Q: What does GGA-PBE give for trigonal PdPtSe2 (palladium platinum selenide) (P-3m1, #164)?
A: The volume per atom is 19.2 Å³/atom.

Q: What does PBE+U give for cubic perovskite CdCsF3 (Pm-3m, #221)?
A: The volume per atom is 19.0 Å³/atom.